DFT results

We ran hybrid DFT (HSE06) on the hcp cobalt (0001) surface (P63/mmc) (6.0 Å film) (remark: doubtful: it includes the strain energy of another functional's geometry) and found that its surface energy per unit area is 1.57 J m⁻². In experiments on Co (β (HCP), P63/mmc), the mean surface energy is 2.1 J/m².